DFT results

* Al₂CoFe₄(112̄0) surface (space group R3̄m, No. 166): DFT (r2SCAN) (remark: on (11−20), nearest to Fe) DFT-r2SCAN reaction barrier for NH₃ dissociation from the adsorbed molecular precursor 0.96 eV, ΔE‡_diss from NH₃(g) (r²SCAN) 0.15 eV, r2SCAN saddle-point energy for NH₃ dissociation 0.151 eV
* Tm4S3 (space group R-3m), (01-18) surface: DFT (r2SCAN) (remark: on (01−18), next to Tm) DFT-r2SCAN reaction barrier for NH₃ dissociation from the adsorbed molecular precursor 0.71 eV, E_FS(NH₃ dissociation, adjacent fragments, r²SCAN) -2.85 eV, r2SCAN saddle-point energy for NH₃ dissociation -0.279 eV
* Sc₃Te₂Se₂(001) surface (space group C2/m, No. 12): DFT (r2SCAN) (remark: on (001), N next to Sc, H to Sc and Te) DFT-r2SCAN reaction barrier for NH₃ dissociation from the adsorbed molecular precursor 1.94 eV, ΔE‡_diss from NH₃(g) (r²SCAN) 0.69 eV, E_FS(NH₃ dissociation, adjacent fragments, r²SCAN) 0.55 eV, r2SCAN saddle-point energy for NH₃ dissociation 0.688 eV
* Y₄Sb₃Se(010) surface (space group Cmmm, No. 65): DFT (r2SCAN) (remark: on the Y2SbSe side of (010), N next to Y, H to Sb and Y) DFT-r2SCAN reaction barrier for NH₃ dissociation from the adsorbed molecular precursor 1.56 eV, ΔE‡_diss from NH₃(g) (r²SCAN) 0.53 eV, r2SCAN saddle-point energy for NH₃ dissociation 0.534 eV
* AuLa₄Ge₃(111) surface (space group Pmm2, No. 25): DFT (r2SCAN) (remark: on the La2AuGe side of (111), N next to La, H to Ge and La) DFT-r2SCAN reaction barrier for NH₃ dissociation from the adsorbed molecular precursor 0.78 eV, r2SCAN saddle-point energy for NH₃ dissociation -0.058 eV, E_FS(NH₃ dissociation, adjacent fragments, r²SCAN) -1.25 eV
* ZnZr₅Sb₃(101̄0) surface (space group P6₃/mcm, No. 193): DFT (r2SCAN) (remark: on (10−10), next to Zr) DFT-r2SCAN reaction barrier for NH₃ dissociation from the adsorbed molecular precursor 0.75 eV, r2SCAN saddle-point energy for NH₃ dissociation -0.279 eV
* TlCa₆Li₂(010) surface (space group Fmmm, No. 69): DFT (r2SCAN) (remark: on (010), next to Ca) DFT-r2SCAN reaction barrier for NH₃ dissociation from the adsorbed molecular precursor 0.84 eV, ΔE‡_diss from NH₃(g) (r²SCAN) 0.09 eV, r2SCAN saddle-point energy for NH₃ dissociation 0.088 eV
* Sn₅Sr₃Li₂(110) surface (space group P4/mbm, No. 127): DFT (r2SCAN) (remark: on the Sr side of (110), N next to Sr, H to Sn and Sr) DFT-r2SCAN reaction barrier for NH₃ dissociation from the adsorbed molecular precursor 0.98 eV, ΔE‡_diss from NH₃(g) (r²SCAN) 0.19 eV, E_FS(NH₃ dissociation, adjacent fragments, r²SCAN) -0.68 eV, r2SCAN saddle-point energy for NH₃ dissociation 0.191 eV
* CaAg6Ga2 (space group P4/mmm), (112) surface: DFT (r2SCAN) (remark: on (112), N next to Ca, H to Ca and Ga) DFT-r2SCAN reaction barrier for NH₃ dissociation from the adsorbed molecular precursor 1.57 eV, ΔE‡_diss from NH₃(g) (r²SCAN) 0.65 eV, r2SCAN saddle-point energy for NH₃ dissociation 0.65 eV
* half-Heusler BiCoHf(110) surface: DFT (r2SCAN) (remark: on (110), N next to Co and Hf, H to Co) DFT-r2SCAN reaction barrier for NH₃ dissociation from the adsorbed molecular precursor 0.31 eV, r2SCAN saddle-point energy for NH₃ dissociation -0.959 eV
* PrCu3Ga2 (space group Cmmm), (110) surface: DFT (r2SCAN) (remark: on the PrGa side of (110), N next to Pr, H to Ga and Pr) DFT-r2SCAN reaction barrier for NH₃ dissociation from the adsorbed molecular precursor 0.99 eV, ΔE‡_diss from NH₃(g) (r²SCAN) 0.18 eV, E_FS(NH₃ dissociation, adjacent fragments, r²SCAN) -0.98 eV, r2SCAN saddle-point energy for NH₃ dissociation 0.176 eV
* CaCuGe3 (space group Cmmm), (131) surface: DFT (r2SCAN) (remark: on (131), N next to Ca, H to Ca and Ge) DFT-r2SCAN reaction barrier for NH₃ dissociation from the adsorbed molecular precursor 1.39 eV, ΔE‡_diss from NH₃(g) (r²SCAN) 0.53 eV, r2SCAN saddle-point energy for NH₃ dissociation 0.529 eV
* Ga₄LaCa₂(001) surface (space group Immm, No. 71): DFT (r2SCAN) (remark: on (001), N next to Ca, H to Ca and Ga) DFT-r2SCAN reaction barrier for NH₃ dissociation from the adsorbed molecular precursor 0.91 eV, ΔE‡_diss from NH₃(g) (r²SCAN) 0.17 eV, r2SCAN saddle-point energy for NH₃ dissociation 0.169 eV
* NiHoGe₃(131) surface (space group Cmmm, No. 65): DFT (r2SCAN) (remark: on (131), N next to Ho, H to Ho and Ni) DFT-r2SCAN reaction barrier for NH₃ dissociation from the adsorbed molecular precursor 1.22 eV, ΔE‡_diss from NH₃(g) (r²SCAN) 0.14 eV, E_FS(NH₃ dissociation, adjacent fragments, r²SCAN) -0.57 eV, r2SCAN saddle-point energy for NH₃ dissociation 0.14 eV
* Tb4HgS2 (space group Cmcm), (130) surface: DFT (r2SCAN) (remark: on (130), next to Tb) DFT-r2SCAN reaction barrier for NH₃ dissociation from the adsorbed molecular precursor 0.74 eV, E_FS(NH₃ dissociation, adjacent fragments, r²SCAN) -2.12 eV, r2SCAN saddle-point energy for NH₃ dissociation -0.294 eV
* NiMnP(112̄1) surface (space group P6̄2m, No. 189): DFT (r2SCAN) (remark: on the NiP side of (11−21), N next to Mn, H to Mn and Ni) DFT-r2SCAN reaction barrier for NH₃ dissociation from the adsorbed molecular precursor 1.34 eV, ΔE‡_diss from NH₃(g) (r²SCAN) 0.26 eV, r2SCAN saddle-point energy for NH₃ dissociation 0.257 eV
* Hf₃GeN(130) surface (space group Cmcm, No. 63): DFT (r2SCAN) (remark: on (130), next to Hf) DFT-r2SCAN reaction barrier for NH₃ dissociation from the adsorbed molecular precursor 0.65 eV, E_FS(NH₃ dissociation, adjacent fragments, r²SCAN) -2.41 eV, r2SCAN saddle-point energy for NH₃ dissociation -0.557 eV
* Ti2C (space group Fd-3m), (100) surface: DFT (r2SCAN) (remark: on (100), next to Ti) DFT-r2SCAN reaction barrier for NH₃ dissociation from the adsorbed molecular precursor 0.65 eV, E_FS(NH₃ dissociation, adjacent fragments, r²SCAN) -2.67 eV, r2SCAN saddle-point energy for NH₃ dissociation -0.24 eV
* TiNbB4 (space group P6/mmm), (0001) surface: DFT (r2SCAN) (remark: on the Ti side of (0001), next to Ti) DFT-r2SCAN reaction barrier for NH₃ dissociation from the adsorbed molecular precursor 0.29 eV, r2SCAN saddle-point energy for NH₃ dissociation -0.76 eV, E_FS(NH₃ dissociation, adjacent fragments, r²SCAN) -3.10 eV
* NbTi₄N₅(310) surface (space group I4/m, No. 87): DFT (r2SCAN) (remark: on (310), N next to Ti, H to N and Ti) DFT-r2SCAN reaction barrier for NH₃ dissociation from the adsorbed molecular precursor 1.07 eV, ΔE‡_diss from NH₃(g) (r²SCAN) 0.14 eV, r2SCAN saddle-point energy for NH₃ dissociation 0.138 eV
* In₅Sc₃(221) surface (space group Cmmm, No. 65): DFT (r2SCAN) (remark: on (221), next to Sc) DFT-r2SCAN reaction barrier for NH₃ dissociation from the adsorbed molecular precursor 1.05 eV, r2SCAN saddle-point energy for NH₃ dissociation -0.043 eV
* Zn3GaO4 (space group I-42m), (112) surface: DFT (r2SCAN) (remark: on the Zn3Ga side of (112), N next to Zn, H to Ga) DFT-r2SCAN reaction barrier for NH₃ dissociation from the adsorbed molecular precursor 0.97 eV, r2SCAN saddle-point energy for NH₃ dissociation -0.123 eV
* La4Au3Ge (space group Pmm2), (001) surface: DFT (r2SCAN) (remark: on the first side of (001), N next to La, H to Au and La) DFT-r2SCAN reaction barrier for NH₃ dissociation from the adsorbed molecular precursor 0.67 eV, E_FS(NH₃ dissociation, adjacent fragments, r²SCAN) -1.34 eV, r2SCAN saddle-point energy for NH₃ dissociation -0.067 eV
* B32 GaLi(111) surface: DFT (r2SCAN) (remark: on (111), N next to Li, H to Ga and Li) DFT-r2SCAN reaction barrier for NH₃ dissociation from the adsorbed molecular precursor 1.23 eV, ΔE‡_diss from NH₃(g) (r²SCAN) 0.60 eV, r2SCAN saddle-point energy for NH₃ dissociation 0.602 eV